When interstitial W (W_i) in zinc-blende GeSi (ordered approximant, zero net defect charge) is calculated with DFT-r2SCAN, the distance from W to Si (the nearest Si) is 2.44 Å, the stretching force constant between W and Si (the nearest Si) is 6.3 eV/Å², the distance from W to Si (the 2nd to 4th nearest Si) is 2.46 Å, the stretching force constant between W and Si (the 2nd to 4th nearest Si) is 6.3 eV/Å², the distance from W to Ge (the 6 nearest Ge) is 2.83 Å and the stretching force constant between W and Ge (the 6 nearest Ge) is 3.0 eV/Å². When an In atom (neighbours O at 2.06, 2.08, 2.18 and 2.36 Å; H at 1.73 Å; nearest metal Zn at 2.93 Å; 1.73 Å from the defect) at an O vacancy holding two H (charge 0; as two H on metals; the missing O was bonded to 2 In and 1 Zn; nearest metals In at 2.0 Å, Zn at 2.3 Å, In at 2.4 Å, Ga at 2.8 Å and Ga at 3.4 Å) in amorphous In-Ga-Zn-O (In:Ga:Zn = 3:2:1) is calculated with DFT-r2SCAN (remark: such values missed their lab check, which had only other elements; a learned potential made the glass), the quadrupole coupling C_Q of ¹¹⁵In is -443 MHz and the field-gradient asymmetry η is 0.64. When the formation of Ru2Si3(s) + 7 SiI4(g) + 4 SiCl2(g) + 14 H2(g) from 2 RuCl4(g) + 14 SiH2I2(g) is calculated with optB88-vdW//rev-vdW-DF2 (remark: this method missed its lab check, putting depositions too far uphill), the electronic reaction energy is -7.43 eV, the reaction free energy with each gas at 1 bar (200 °C) is -11.75 eV, the reaction free energy with each gas at 1 bar (300 °C) is -12.53 eV and the reaction free energy with each gas at 1 bar (400 °C) is -13.33 eV. When the reaction Ti(N(CH3)2)2Cl2(g) + 2 SiCl4(g) + 4 H2(g) → TiSi2(s) + 2 CH3NCH2(g) + 10 HCl(g) is calculated with RPBE//rev-vdW-DF2 (remark: this method missed its lab check, putting depositions too far uphill), the electronic reaction energy is 9.53 eV, the reaction free energy with each gas at 1 bar (200 °C) is 5.62 eV, the reaction free energy with each gas at 1 bar (300 °C) is 4.88 eV and the reaction free energy with each gas at 1 bar (400 °C) is 4.14 eV. When amorphous indium gallium zinc oxide (In:Ga:Zn = 1:1:4 in atomic ratio) with interstitial oxygen (at a site where it rests at charge 0 as a peroxide ion, with O bonded to Zn at 1.94 Å, Zn at 1.94 Å, In at 2.54 Å, and O bonded to In at 2.12 Å, Zn at 2.21 Å) is calculated with DD-PBE0 (remark: a learned potential made the glass; not checked against measurements, and a related check on crystals missed; one site in one model), the transition level below conduction band (0/-2) is 1.37 eV and the transition level above valence band (0/-2) is 1.88 eV. When a free-standing (111) slab of cubic (Fm-3m) ZrO2 with 5 cation layers (each surface carrying 4 added H2O per 45 Å²) is calculated with r²SCAN on r²SCAN+rVV10 geometries (remark: not checked against measurements), the energy of the crystal that it was cut from relative to the bulk monoclinic (P21/c) phase is 167.6 meV per cation. We ran rev-vdW-DF2 on a parallel-stacked HfS2 (top)/GaS (bottom) bilayer in the AbbA CaB configuration (site letters run upward, cations lowercase and anions uppercase, layers constrained to equal in-plane lattice constants) (remark: not checked against measurements) and found that its electrostatic potential step (vacuum above minus below) is 33.7 mV, its interlayer shear mode of rigid layers is 12.9 cm-1 and its interlayer breathing mode of rigid layers is 30.3 cm-1. When a Zn atom (bonded to 5 O; to 4 O without the defect; 3.55 Å from the defect) at interstitial H (charge -1; as H on metal; nearest metals Ga at 1.6 Å, Zn at 2.1 Å, In at 3.1 Å, Zn at 3.2 Å and In at 3.3 Å) in amorphous In-Ga-Zn oxide (In:Ga:Zn = 3:1:2) is calculated with HSE06 on r²SCAN geometries (remark: such values missed their lab check; a learned potential made the glass; usually not the lowest form at this charge; includes a lasting rearrangement of the glass; the sign means little, as η is near 1), the quadrupole coupling C_Q of ⁶⁷Zn is 18.4 MHz. When an ordered monolayer of the sulfonic acid C12H26O3S (R-SO3H → RSO3* + H*, R = dodecyl, H* on a surface anion) on clean α-Al2O3(0001) surface (packing density 5.11 molecules/nm², 1 per supercell) is calculated with optB88-vdW on rev-vdW-DF2 geometries (remark: not checked against measurements), the reaction energy per molecule (from the uncoated surface and the gas, negative if favourable) is -3.88 eV. When F_O in amorphous In-Ga oxide (In:Ga = 1:1) (O site, d(O–Ga) = 1.82, 2.01 Å and d(O–In) = 2.16, 2.20 Å in the defect-free cell, EF = E_CBM, chemical potentials from ½F2 and ½O2) is calculated with DFT-r2SCAN (remark: a learned potential made the glass; not checked against measurements; one site in one model), the formation energy (charge +1) is -1.15 eV. We ran HSE06 on r²SCAN geometries on an In atom (neighbours O at 2.07, 2.15, 2.21, 2.23 and 2.24 Å; nearest metal Zn at 3.16 Å; 5.44 Å from the defect) at an O vacancy (charge +1; the missing O was bonded to 1 In, 1 Ga and 1 Zn; nearest metals In at 2.3 Å, Zn at 2.3 Å, Ga at 2.6 Å, Zn at 3.2 Å and Ga at 3.6 Å) in amorphous In-Ga-Zn-O (In:Ga:Zn = 1:3:2) (remark: not checked against measurements; a learned potential made the glass; it may ionize in a larger cell; this method's Ga and In couplings were 30 to 70% too small in two measured radicals; the isotropic part lacks core polarization; this form is never the stable one in HSE06) and found that its isotropic ¹¹⁵In hyperfine coupling is 87.0 MHz, its principal ¹¹⁵In hyperfine value (smallest in size) is 86.0 MHz, its principal ¹¹⁵In hyperfine value (middle in size) is 86.0 MHz and its principal ¹¹⁵In hyperfine value (largest in size) is 88.0 MHz. When a vacancy of La in hexagonal La2O3 in P-3m1 (net spin 1 μB at charge -2 and 0 μB at charge -3) is calculated with DD-r²SCAN (remark: one charge is never the lowest (negative U); from an extrapolated curve; such values missed their lab check), the relaxation energy (charge -2, from the geometry of charge -3) is 1.22 eV and the Huang Rhys factor (charge -2, from the geometry of charge -3) is 46. When a free-standing (010) film of 3 cation layers cut from brookite (Pbca) TiO2 (indexed on a 9.2 × 5.4 × 5.1 Å cell, bare) is calculated with one-shot HSE06 on r²SCAN+rVV10 orbitals and geometries (remark: not checked against measurements; one-shot gaps come out too wide in this compound; the k-mesh can miss a band edge), the electron affinity (from the bulk band edge, mean of both faces) is 3.78 eV. When a Ti atom (bonded to 1 C at 1.87 Å and 5 N at 2.11 to 2.35 Å; bonded to the added C; in the electrode's outer plane against the amorphous HfO2) at C on O's site (2.1 Å into the amorphous HfO2 from the electrode's outer plane) in a stack of a-HfO2/a-SiO2 between TiN(001) electrodes with 1.7 extra O atoms per nm² is calculated with LAK ΔSCF on r²SCAN geometries (remark: atoms' shifts narrowly missed their lab check; one small model of the interface; includes a wider rearrangement of the stack), the core-level Ti 2p binding-energy shift (relative to the same atom without the defect) is -0.25 eV. When the gas-phase dissociative electron attachment e⁻ + GaMe2(OSiMe3) → GaMe2 + OSiMe3⁻ is calculated with PBE0-D3(BJ)//ωB97X-D3(BJ) (remark: not checked against measurements), the thermochemical threshold energy at 0 K is 1.93 eV. We ran PBE0-D3(BJ)/SMD//B3LYP-D4 on the aqueous cleavage of the Si-N bond of Si(NH2)-NH at a corner of the cage Si4(NH)6, whose other corners bear H (a cluster model of silicon nitride) by water (in pure water, 3 extra waters treated explicitly, direct reaction without adduct formation, not the most favorable pathway found) (remark: this method missed its lab check; ωB97M-V's Si-N barriers are far below those from measured etch rates) and found that its Gibbs energy barrier at 25 °C (largest rise from the reactants or any minimum reached first) is 83.0 kJ/mol.